Crystal; Symmetry; System; Method; Volume [Å³/atom]
O3-sodium cobalt oxide; R-3m; -; PET-MAD-S 1.6+D3(BJ) (machine-learned potential); 9
CaMgAl; P4/nmm; at 2 GPa; PET-OMat-S (machine-learned potential); 25
MoHf2N3; Immm; -; r2SCAN; 11
GaInAu2Te4; I-42m; -; OFR2; 31